Calculated properties

Within HSE, nitrogen on the oxygen site with added hydrogen near the interface of a-HfO2 on a-In3GaZn2O8 (at a depth of 6.4 Å in amorphous In3GaZn2O8 from interface 1) (remark: one site in one model; the passivant doesn't stay bonded at the defect; its depth differs with its charge) is found to have a total spin magnetic moment (q = +5) of 1 μ_B and a Hirshfeld spin on the main spin-bearing atom, N, q = +5 of 0.57 μ_B.
The reaction Si-H + HBr → Si-Br + H2 of one molecule with one Si-H bond in amorphous silicon nitride with excess silicon and 13 at.% incorporated H (SiN:H, simulated as Si52N56H16) (cleavage of one typical 1.48 Å bond between the attacked Si (bonded to 1 H, 3 N) and H (bonded to 1 Si)) was studied in rev-vdW-DF2 on r²SCAN+rVV10 geometries (remark: the same calculation in r2SCAN+rVV10 missed its lab check on reaction energies; the glass is a bond-switching model; the molecule splits at another bond first), where its reaction energy ΔE (from the isolated molecule and bare glass, byproduct released as gas, negative if favorable) equals -0.77 eV.
Vacancy-mediated sodium diffusion in Ti (space group P63/mmc) (substitutional on the Ti site, paired with V_Ti) was studied in r²SCAN (remark: a structure wasn't relaxed in its final electronic state), where its Na magnetic moment in the lowest-energy configuration equals 0.03 μ_B, its defect-induced volume change upon relaxation, lowest-energy state equals 0.7 Å^3 and its shortest Na-Ti distance in the lowest-energy state equals 2.85 Å.
The reaction Co* + NMe3(g) → Co(NMe3)* at the added Co atom (originally bonded to 4 Cl) on (10-14) CoCl2 with one additional CoCl2 unit (1.49 nm² supercell) was studied in r²SCAN+rVV10 (remark: not checked against measurements), where its reaction energy for uptake of the ligand equals -2.15 eV.
Within GGA-PBEsol, Ruddlesden-Popper-type Ba5Hf4O13 (zero-stress geometry, space group I4/mmm, axes from the ideal Ruddlesden-Popper cell, a ≤ b, one domain, T = 0 K, clamped lattice) (remark: its symmetry isn't settled) is found to have a zero-frequency relative permittivity along a of 42.8, a static dielectric constant along b of 42.8 and a static relative permittivity along the c axis of 29.0.
V(W) in WSi2 (space group I4/mmm) was studied in RPBE (remark: the same calculation in r2SCAN missed its lab check on diffusion in compounds; may not be converged with the cell's size), where its effective energy of formation of the defect at 300 °C, stoichiometric crystal equals 1.72 eV.
the gas-phase reaction of the iridium amidinate complex Ir(Me-amd)(CO)2 with atomic oxygen to form Ir(CH3NC(CH3)NCH2)(CO)2 and OH (Me-amd: N,N'-dimethylacetamidinate) was studied in r²SCAN-D4//ωB97X-D3(BJ) (remark: the same calculation in ωB97M-V missed its lab check on transition metals' reaction enthalpies), where its reaction enthalpy ΔHr (298 K) equals -88.1 kJ/mol.
the reaction AlH3(N(CH3)3)* → AlH3* + N(CH3)3* on Al/Cu-terminated θ-CuAl2(101) was studied in rev-vdW-DF2 (remark: the barrier may be far too high, as the path may not begin at the reactant's lowest pose; it probably has a faster way to split), where its length of the breaking Al-N bond in the transition state equals 3.19 Å, its magnitude of the imaginary vibrational wavenumber at the saddle point, slab kept rigid equals 50 cm⁻¹, its net Bader charge of the adsorbate at the transition state equals -0.38 e and its ZPE correction to the forward barrier equals -0.07 eV.
Within r²SCAN ΔSCF, an O atom (of a hydroxyl; neighbours Zn at 2.03 Å (which has 4 O), Zn at 2.11 Å (3 O), Zn at 2.16 Å (4 O); H at 0.969 Å; 0.97 Å from the defect) at interstitial H (charge -1; as a hydroxyl; nearest metals Zn at 2.4 Å, Zn at 2.4 Å, Zn at 2.7 Å, Zn at 2.8 Å and Zn at 2.9 Å) in amorphous In-Zn oxide (In:Zn = 1:3) (remark: a learned potential made the glass; it may ionize in a larger cell; metals trap two of the electrons, and in HSE06 such forms are almost never as stable as charge +1; includes a lasting rearrangement of the glass; without the cell's charged background, about 0.2 eV higher per unit of positive charge) is found to have an EB(O 1s) − ⟨EB(O 1s, defect-free film)⟩ of 1.48 eV.
Within HSE, F on O's site in amorphous InGaZnO4 of low density (5.24 g/cm³) (at an O site originally bonded to Ga at 1.80 Å, Ga at 1.87 Å, Zn at 1.95 Å) (remark: a learned potential made the glass; not checked against measurements; one site in one model; may include the glass's own relaxation) is found to have a Fermi level, counted upwards from the conduction band minimum, at which the ion takes two electrons and parts into a neutral O vacancy and a distant ion (charge +1) of 0.31 eV.
Within r²SCAN on r²SCAN+rVV10 geometries, a surface W atom (bonded to 10 W, and to Cl of the adsorbate; level with the adsorbate-free surface's top heavy atom; one of 3 alike) beside the adsorbed product of the step SiCl4 → SiCl3* + Cl* on bare W(110) (coverage 0.88 per nm²) (remark: the product may have lower forms) is found to have a Bader effective charge of tungsten in the ground state of 0.10 e, a final-state Bader charge of W, including the core-hole charge of -0.45 e and a max–min spread in initial-state W 4f7/2 chemical shifts among like atoms of 0.08 eV.
Ga(As)–H(i) in zinc-blende GaAs (space group F-43m) (total spin moment of 1 μB in the 0 charge state and 0 μB in the -1 charge state) was studied in DD-r²SCAN (remark: such values missed their lab check), where its Eem for electron capture at q = 0 (vertical, if radiative) equals 0.64 eV, its vertical excitation energy from the defect level to the CBM, initial charge state -1 equals 1.05 eV, its classical (Franck-Condon) emission energy for radiative hole capture at charge -1 equals 0.29 eV and its optical ionization energy (vertical) for hole detrapping from charge 0 equals 0.70 eV.